First-principles data

At the DFT-PBEsol level, MnNiSn (F-43m) shows an energy of formation of -0.1 eV/atom. According to DFT-HSE06, AlAu₂Sr₂ (Fdd2) (remark: doubtful: it includes the strain energy of another functional's geometry) has an energy of formation of -0.6 eV/atom. According to PET-OMat-S (machine-learned potential), CsGaH4 (Pnma) has an energy of formation of -0.2 eV/atom. At the r2SCAN+rVV10+SOC level, a two-dimensional structure of PtSe₄Zr (C2/m) (1L) (remark: doubtful: it includes the strain energy of another functional's geometry) shows an energy of formation of -0.9 eV/atom. At the DFT-PBEsol level, BiCo₂Cu₂In₂Sb (Pm) shows an energy of formation of 0.1 eV/atom. According to DFT-r2SCAN, Al₂Au₂BaMg (P3̄m1) has an energy of formation of -0.6 eV/atom. According to DFT-PBEsol, Ni₂PtZn₃Zr₃ (P6̄2m) has an energy of formation of -0.6 eV/atom. According to DFT-r2SCAN, MgCd4SeTe4 (Cm) has an energy of formation of -0.7 eV/atom. According to r2SCAN+D3(BJ), Sb₆Se₂Te₇ (Cm) has an energy of formation of -0.2 eV/atom. According to DFT-PBEsol, Zr2PtGe2 (C2/m) has an energy of formation of -0.9 eV/atom. According to DFT-PBEsol, ordered Mg₀.₂Zn₀.₈S₀.₈Te₀.₂ (R3m) has an energy of formation of -0.8 eV/atom. At the WC level, CdCuGaS₃ (Cm) (remark: doubtful: it includes the strain energy of another functional's geometry) shows an energy of formation of -0.6 eV/atom.